Computed values

Within LAK ΔSCF on r²SCAN geometries, an O atom (neighbours Ga at 1.82 Å (which has 4 O), Ga at 1.84 Å (4 O), Zn at 2.08 Å (4 O); 2.6 Å from the defect) at an O vacancy with one H 2.5 Å away (charge -1; as H on metal; the missing O was bonded to 1 Ga and 2 Zn; the metals nearest to the vacant site are Ga at 1.6 Å, Zn at 1.7 Å, Zn at 2.2 Å, Ga at 2.9 Å and Ga at 3.3 Å) in gallium zinc oxide (amorphous, 1 Ga per 1 Zn) (remark: not checked against measurements; a learned potential made the glass; metals trap two of the electrons; without the cell's charged background, about 0.2 eV higher per unit of positive charge) is found to have an O 1s BE shift vs. mean O BE of the defect-free film of -0.18 eV.
Within PBEsol on r²SCAN geometries, Ir diffusion via vacancies in hexagonal NbSi2 (niobium disilicide) (space group No. 180) (substituting for Si, as a complex with a vacant Si site) (remark: not checked against measurements; activation energies built on it missed their lab check) is found to have an energy barrier for migration parallel to [001] of 1.07 eV, an E_m (3D), upper bound of 1.28 eV and a highest saddle-point energy for solute jumps, relative to the most stable solute–vacancy pair of 1.07 eV.
Within DD-PBE0 on HSE06 geometries, the C–C complex (C_{B}–C_{N}) in hexagonal boron nitride (at the measured lattice, charge -1, spin 1/2, about C2v symmetry, nucleus: B with 3 N at 1.44 to 1.45 Å, 2.49 Å from the atom with the most spin, mean of 2 alike) is found to have an isotropic component of the boron-11 hyperfine interaction of 3.37 MHz, a b(¹¹B) (A∥ = a + 2b) of 2.30 MHz, a ¹¹B quadrupolar coupling constant C_Q of 3.44 MHz and a spin-up minus spin-down electron count in the atom's Voronoi cell of 0.037 electrons.
The Al–F complex (Al_{Ti}–F_{O}) in rutile titanium(IV) oxide (charge -1, spin 1/2, about C1 symmetry, nucleus: Ti with 6 O at 1.92 to 2.00 Å, 3.57 Å from the atom with the most spin, mean of 2 alike) was studied in r²SCAN on HSE06 geometries (remark: hardly checked against measurements for such a metal; the orbital term is left out, and may be large; in a test radical the isotropic part was over 25% off the all-electron value), where its A_dip(⁴⁷Ti) (A∥ = A_iso + 2A_dip) equals -0.41 MHz.
Within DLPNO-CCSD(T)/CBS//B3LYP-D4 plus ωB97M-V/SMD solvation, aqueous-phase Si–Sb bond cleavage of SiF3–SbH2 by the OH⁻ anion (cluster model of Si doped with Sb) (associative pathway, 3 additional explicit waters, etchant concentration 1 mol/L) (remark: this method missed its lab check; in ωB97M-V/SMD it lies below a neighboring minimum, so is no barrier from that side) is found to have a free energy of the third activated complex (H transfer) relative to the sum of the individual reactant free energies at 25 °C of -47.9 kJ mol⁻¹.
Within HISS, Zn on Ga's site in beta-Ga2O3 (space group C2/m) (on the Ga site with 4 O neighbours at a mean 1.84 Å, net spin 2 μB at charge +1 and 1 μB at charge 0, in a metastable form at charge 0) (remark: the host also self-traps holes; such values missed their lab check) is found to have a vertical hole photoionization energy of the defect in charge state +1 of 2.73 eV.
Within HSE06, Br on O's site in cubic SrTiO3 (space group Pm-3m) (remark: a further charge may be stable; this method missed its lab check) is found to have a most positive thermodynamically stable charge state of 1 e and a lower end of the stable charge-state range of 0.00 e.
Within r²SCAN+rVV10 on rescaled r²SCAN geometries, the Br interstitial in cubic AuAl2 (gold dialuminide) (space group No. 225) (ground-state interstitial configuration, 4 Al + 1 Au nearest neighbours of Br, Au host atoms displaced from ideal positions, μ_Br from Br2 gas) (remark: not checked against measurements; the lowest interstitial has a host atom off its site, which may take a high barrier to reach; in the undisturbed crystal it would dissolve less, bind to vacancies much more strongly and perhaps move faster) is found to have a dissolution energy neglecting zero-point vibrations of 2.81 eV and a solution energy including r2SCAN zero-point energy of 2.82 eV.